First-principles data

PBEsol ΔSCF on r2SCAN+rVV10 geometries run on HfO2(-111) (monoclinic, hydroxylated, 2.3 terminal OH nm⁻² + 2.3 bridging OH nm⁻²), C atom (in C6H15HfN2; bonded to H, N, C and Hf) of the adsorbed product of the step O-Hf(NEtMe)3* → O-Hf(NEtMe)(NMeCHMe)* + HNEtMe (earlier: Hf(NEtMe)4 binds at O-H and loses NEtMe as HNEtMe), adsorbed at an areal density of 0.76/nm² (remark: not checked against measurements; the product may have lower forms) finished: C 1s chemical shift referenced to the carbon atom bonded to 2 H, N and C in the free tetrakis(ethylmethylamido)hafnium molecule = -2.04 eV
scalar-relativistic r2SCAN run on neutral Sc atom interacting with a neutral Mn atom in vacuum, pair energy minus the sum of the isolated-atom energies, lowest state found (remark: not checked against measurements) finished: interaction energy ΔE_int at 1.1 Å = 32.51 eV, interaction energy ΔE_int at 1.2 Å = 18.55 eV, interaction energy ΔE_int at 1.3 Å = 10.14 eV, interaction energy ΔE_int at 1.4 Å = 4.881 eV, interaction energy ΔE_int at 1.5 Å = 2.053 eV, interaction energy ΔE_int at 1.6 Å = 0.700 eV
vdW-DF2 run on tBuCOOH adsorbed on bare Co(0001), coverage 1.19 per nm², intact finished: length of the shortest adsorbate-to-surface O-Co bond = 2.14 Å
transition-state theory on optB88-vdW//r2SCAN+rVV10 run on amorphous Al2O3 with 7.2 OH per 100 Å² of surface, reaction MoCl5 → MoCl4* + Cl* at a full inhibitor layer of hexafluoroacetylacetone (enol) (bound by Hhfac + OH* → C5HO2F6* + H2O; 2.7 per nm²), less one molecule per cell,, 1.11 nm² slab cell, gas phase at 10 Pa (remark: not checked against measurements; in the adsorbed product the ligand only bridges to the surface; one patch of a glass that a learned potential made; the product can fall back, so it assumes a further step that takes 1 s; the slab has a lower form; with estimated vibrations) finished: log10 of the site-normalized net reaction rate in s⁻¹ at 250 °C, with competing channels neglected = -10.2, log10 of the site-normalized net reaction rate in s⁻¹ at 400 °C, with competing channels neglected = -11.0, log10 of the site-normalized net reaction rate in s⁻¹ at 550 °C, with competing channels neglected = -11.5
r2SCAN+rVV10 run on tetragonal (P42/nmc) HfO2 with Ti on 6.25% of the cation sites, clamped to the polar phase's (111) plane at +1% biaxial strain, in its own lowest orientation, one quasi-random Hf30Ti2O64 cell (remark: the tetragonal cell is distorted, and is tetragonal only on average) finished: effective coordination of Ti atoms = 4.9, mean bond distance of Ti to its bonded neighbours = 1.927 Å, effective coordination of Hf atoms = 6.4, mean bond distance of Hf to its bonded neighbours = 2.121 Å, effective coordination of O atoms = 3.2, mean bond distance of O to its bonded neighbours = 2.107 Å
PBEsol on HSE06 geometries run on zinc-blende GaP [F-43m], O on P's site, charge 0, spin 1/2, about C3v symmetry, nucleus: Ga with 1 O at 2.00 Å and 3 P at 2.36 to 2.40 Å, 3.74 Å from the atom with the most spin, mean of 3 alike finished: spin-up minus spin-down electron count in the atom's Voronoi cell = 0.037 electrons
r2SCAN+rVV10 run on B2H6 adsorbed on Ge(100)-(2×1), with one H on each dimer atom, coverage 0.78 per nm², intact finished: sum of the net atomic Bader charges over the adsorbate = -0.02 e, vacuum level shift ΔE_vac due to adsorption = 0.02 eV
DFT-r2SCAN run on amorphous Ga-Zn oxide (Ga:Zn = 5:1), O atom (bonded to 2 Ga and 1 Zn; to 1 Ga and 2 Zn without the defect; 3.41 Å from the defect) at interstitial H (charge -1; as a hydroxyl; nearest metals Ga at 2.4 Å, Ga at 2.4 Å, Zn at 2.9 Å, Ga at 2.9 Å and Ga at 3.3 Å) (remark: not checked against measurements; a learned potential made the glass; metals trap two of the electrons, and in HSE06 such forms are almost never as stable as charge +1; without the cell's charged background, about 0.2 eV higher per unit of positive charge; with the core hole its sign may differ) finished: O 1s XPS binding energy shift (initial-state approximation) referenced to the mean of all O sites in the defect-free film = -1.04 eV, O 1s binding energy shift without final-state effects, relative to the same atom in the absence of the defect = -0.25 eV
HSE06 + transition-state theory with a kT/h prefactor run on an O dangling bond (backed by one Si) near the interface of SiO2 on Si(001), 3.8 Å into the amorphous SiO2 from interface 1, total charge 0, reaction: O-H + H′2 → O-H′ + HH′ (remark: one path at one site in one model; this method missed its lab check) finished: log10 kr (s⁻¹, ZPE-corrected, T = 125 °C) = -23.2, log10 kr (s⁻¹, ZPE-corrected, T = 400 °C) = -8.2
rev-vdW-DF2 run on the reaction N(CH3)2* + HCOOH* → HN(CH3)2* + HCOO* on Mo(110) (remark: not checked against measurements) finished: reaction energy relative to isolated adsorbed species, without coadsorbate interactions = -0.39 eV
ωB97M-V//ωB97X-D3(BJ) run on reaction Fe(NO)(g) + e⁻ → Fe(g) + NO⁺(g) + 2e⁻ (remark: not checked against measurements; a ground state's spin is unsure; spin-contaminated) finished: minimum energy thermochemically required for the reaction at 0 K = 10.14 eV
ωB97M(2)//PBE0-D3(BJ) run on gas-phase reaction [Mo(NMe2)4]2 → 2 Mo(NMe2)4 (remark: not checked against measurements; the dimer is a loose pair) finished: dissociation enthalpy at 298 K = 19.9 kJ/mol
harmonic transition-state theory on r2SCAN+rVV10//rev-vdW-DF2 run on surface reaction CH3C(C)C(CH2)CH3_ads → CH3C(CH2)C(C)CH2_ads + H_ads on single-crystal Ru(10-15) (remark: the same calculation in rev-vdW-DF2 missed its lab check on barriers) finished: 200 °C forward rate constant, log10(k/s⁻¹) = 12.0, 300 °C forward rate constant, log10(k/s⁻¹) = 12.1, 400 °C forward rate constant, log10(k/s⁻¹) = 12.2, log₁₀(k_−1/s⁻¹), reverse step, per site with θ = 1 for each reacting adsorbate, T = 300 °C = 7.4
DFT-HSE06 run on Pca21-phase ZrO2 with silicon on 6.25% of its cation sites and charge-uncompensated vacancies on 1.56% of its O sites, σ = 0, single SQS configuration, Zr30Si2O63 (remark: not checked against measurements) finished: unit-cell edge length a = 5.291 Å, unit-cell parameter b = 5.040 Å, unit-cell edge c = 5.049 Å
r2SCAN+rVV10 run on zirconium-doped HfO2 in the monoclinic P21/c structure (50% of cation sites, layer-by-layer filling of adjoining cation planes perpendicular to the ferroelectric phase's a axis), σ = 0, Hf16Zr16O64 supercell finished: effective coordination of Zr atoms = 6.7, mean bond distance of Zr to its bonded neighbours = 2.140 Å, effective coordination of Hf atoms = 6.7, mean bond distance of Hf to its bonded neighbours = 2.129 Å, effective coordination of O atoms = 3.4, mean bond distance of O to its bonded neighbours = 2.135 Å
r2SCAN molecular dynamics run on Cl-terminated Si0.5Ge0.5(100)-(2×1) (one Cl per dimer atom), recoil ejection of SiCl from the surface, 7.69 eV center-of-mass recoil of SiCl along the outward normal, with its Si atom 2.03 Å below the highest atom and 3 Si-Ge bonds to the substrate, cell area 1.22 nm², T = 0 K, one trajectory finished: potential energy change at 12.38 fs = 1.10 eV, potential energy change at 24.25 fs = 2.81 eV, potential energy change at 37.85 fs = 4.15 eV, potential energy change at 54.86 fs = 4.80 eV, potential energy change at 74.87 fs = 4.77 eV, potential energy change at 98.87 fs = 5.14 eV
CCSD(T)//ωB97X-D3(BJ) run on metathesis reaction AlF3 + AlH(CH3)2 → AlHF2 + Al(CH3)2F in the gas phase (remark: not checked against measurements) finished: enthalpy of reaction at 298 K = -28.7 kJ/mol
rev-vdW-DF2 run on R-type WS2 homobilayer switching from AbA BcB to AbA CaC stacking by interlayer sliding, 2 GPa pressure applied perpendicular to the layers, first letter is the lowest site, anion sites in capitals (remark: the same calculation in r2SCAN+rVV10 missed its lab check; sensitive to the choice of valence shells) finished: shear domain-wall width w from the Frenkel-Kontorova (FK) model = 3.16 nm
transition-state theory on r2SCAN+rVV10 (no better than guessing on published processes) run on clean molybdenum (110) versus OH-terminated amorphous SiO2 (4.1 OH/nm²), initial uptake of Mo(C6H6)2 after the inhibitor acetylacetone (enol) (100 Pa; a full layer wherever it stays), precursor supplied at 10 Pa (remark: this method missed its lab check on sticking probabilities; first steps on ideal surfaces, not a film's selectivity; one patch of a glass that a learned potential made; the limits are for a further step that takes 1 s or no time; the slab has a lower form; this approach missed its lab check on selectivity; uptake on Mo(110) is rough; uptake on SiO2 may be too low) finished: lower limit of log10 of the uptake-rate ratio Mo(110)/SiO2 at 150 °C = -19.2, lower limit of log10 of the uptake-rate ratio Mo(110)/SiO2 at 250 °C = -14.9, lower limit of log10 of the uptake-rate ratio Mo(110)/SiO2 at 350 °C = -11.9, upper limit of log10 of the uptake rate on Mo(110) over that on SiO2 at 150 °C = -16.3, upper limit of log10 of the uptake rate on Mo(110) over that on SiO2 at 250 °C = -9.9, upper limit of log10 of the uptake rate on Mo(110) over that on SiO2 at 350 °C = -5.6
RPBE//r2SCAN+rVV10 run on bare Rh(111), reaction Cl* + H* → HCl (ligand's removal by adsorbed hydrogen; following HCl → Cl* + H*), 0.99 nm² cell (remark: not checked against measurements; its electronic state is in doubt; r2SCAN+rVV10's magnetism here may be an artefact) finished: activation energy = 1.27 eV, reverse barrier relative to an intermediate state = 0.01 eV, overall energy barrier including desorption (largest rise from any state to a later one) = 1.27 eV
r2SCAN with a full core hole run on a-InGaZnO (In:Ga:Zn = 3:1:2), O atom (neighbours Ga at 1.86 Å (which has 5 O), Zn at 1.98 Å (4 O), Zn at 2.16 Å (5 O), In at 2.21 Å (5 O)), quenched, defect-free, sample ID 2, 1 eV broadening applied, energy calibrant: measured ZnO peak (remark: such values missed their lab check; a learned potential made the glass) finished: onset energy of the oxygen K-edge NEXAFS spectrum at the 0.25 Mb level = 532.07 eV, centroid energy of the O K-edge absorption spectrum between 528 and 548 eV = 538.59 eV, energy of the 1st of 4 peaks in the oxygen K-edge X-ray absorption spectrum = 534.7 eV, O K-edge XAS peak position (peak 2 of 4) = 537.6 eV, hν at O K-edge XAS peak 3 of 4 = 540.3 eV, energy position of peak 4 of 4 in the O K-edge X-ray absorption near-edge structure = 545.3 eV
PBEsol ΔSCF on r2SCAN geometries run on HfZrO4 [Pc], Ga on Hf's site next to a vacancy of O, polar orthorhombic phase, Hf and Zr in alternate (001) planes, charge -1, on the O site with 2 Hf at 2.04 to 2.14 Å and 1 Zr at 2.17 Å, atom: Ga with 3 O at 2.00 to 2.28 Å, part of the defect (remark: such values missed their lab check, which had only other elements) finished: Ga 2p XPS chemical shift vs. Ga on the Hf site (q = -1) = -0.46 eV
r2SCAN+rVV10 run on substitutional Gd_Hf defect at the (100) 180° domain wall of Pca2_1 Hf0.5Zr0.5O2, with the tetragonal pattern reversed and the polar layers in register, cations ordered in planes that alternate along c, charge -1, defect at (0, 0, 0) of the non-polar parent's cell, one defect per 51 Å² of wall, wall moving with oxygen crossing the cation plane (remark: not checked against measurements; uncorrected for its images' field, which can attract the wall) finished: Ea for the wall step through the defect, easier direction = 0.008 eV, energy barrier for the domain wall to step through the defect in the harder direction = 0.198 eV, overall DW propagation barrier across the defect site (easier direction) = 0.322 eV, highest overall energy barrier for domain-wall motion past the defect in the harder direction = 0.336 eV
optB88-vdW//rev-vdW-DF2 run on Ti3Al [P63/mmc] (remark: not checked against measurements) finished: ΔGf(200 °C), harmonic approximation = -0.262 eV per atom, ΔGf(300 °C), harmonic approximation = -0.258 eV per atom, ΔGf(400 °C), harmonic approximation = -0.253 eV per atom
optB88-vdW//r2SCAN+rVV10 run on amorphous SiO2 with 4.1 OH per nm², reaction O-H* + Hf(OtBu)4 → O-Hf(OtBu)3* + tBuOH (Hf(OtBu)4 = tetrakis(tert-butoxo)hafnium) at a full inhibitor layer of acetic acid (bound by AcOH + OH* → C2H3O2* + H2O; 3.4 per nm²), less one molecule per cell,, 1.45 nm² cell (remark: not checked against measurements; one patch of a glass that a learned potential made; the separated products may be too high; the slab has a lower form) finished: reaction energy to the fully separated products, referenced to the separated reactants = -1.10 eV
DFT-r2SCAN run on interstitial H in the Si3N4/Si(001) interface region, 0.5 Å on the Si side of interface 1, coordinated by 1 N at charge +1 and by 1 Si at charge -1 (remark: one site in one model; the H stays a proton, with its electrons on the stack's own atoms; its depth differs with its charge; the same calculation in HSE06 missed its lab check) finished: Hubbard U of the defect level, U_eff, with q = 0 as the middle charge state = -0.52 eV
transition-state theory on HSE06-D3(BJ)//r2SCAN+rVV10 run on otherwise bare Si(001)-2×1 surface with a full top layer of Ge atoms, reaction Sb (adatom) + Ge (top layer) → Sb (top layer) + Ge (adatom) (an adatom's exchange into the top layer), cell cross-section 2.36 nm² parallel to the surface (remark: not checked against measurements) finished: log10[k(400 °C)/s⁻¹] = 6.9, log10[k(600 °C)/s⁻¹] = 8.3, log10[k(800 °C)/s⁻¹] = 9.1, log10[k(1000 °C)/s⁻¹] = 9.7
rev-vdW-DF2 run on BF3 on NH-terminated TiN(111), with 1 ML NH in the next-layer N sites, 1.08 intact molecules per nm² (remark: not checked against measurements; an idealized termination) finished: E_slab+ads − E_slab − E_ads,free = -0.72 eV
ωB97M-V//ωB97X-D3(BJ) run on gas-phase dissociation WO2H(OiPr)⁻ → WO2H⁻ + OiPr (remark: not checked against measurements; a ground state's spin is unsure; spin-contaminated) finished: D(0 K) = 4.17 eV
ωB97M-V//ωB97X-D3(BJ) run on gas-phase dissociative electron attachment e⁻ + V(NEtMe)4 → V(NEtMe)3 + NEtMe⁻ (remark: not checked against measurements) finished: minimum energy thermochemically required for the reaction at 0 K = 2.20 eV
ωB97M-V/C-PCM//B3LYP-D4 run on the aqueous cleavage of the Ga-As bond of Ga(OH)2(H2O)-AsH2 (a cluster model of GaAs) by OH⁻, 3 further explicit waters, etchant at 1 mol/L, hydrolysis (remark: this method missed its lab check; the change with temperature is unreliable; the metal has fewer neighbors than in many solids, so may react far more easily than its film; the metal may hold too few waters; ωB97M-V's barriers on metals are below measured ones) finished: log10(k_Eyring/s⁻¹) per bond at 80 °C with 1 mol/L etchant = 1.2
DFT-r2SCAN run on NiSi [Pnma], unsupported nanowire of diameter 1.65 nm with its axis along [010], made, 60 atoms/cell, cell formula Ni30Si30, 300 K, I ∥ wire axis (remark: not checked against measurements; partly reconstructed from the ideal cut) finished: ballistic Landauer conductance = 14.8 G₀, ballistic conductance per unit cross-sectional area = 0.538 ×10¹⁵ S/m², ratio of ballistic conductance per cross-sectional area to that of the bulk = 0.950, electrical conductivity normalized to the bulk value for the same constant relaxation time = 0.662